formula, space group, case, functional, a [Å], unit cell dimension c [Å], mean dopant-site bond length (CN = 3) [Å], atomic volume change ΔΩ/Ω_0 [%]
W2Mo2S7Se, P3m1, "Te_S (site 2 of 7), 1 out of 28", PBE+D3(BJ), 3.174, 24.60, 2.696, 1.476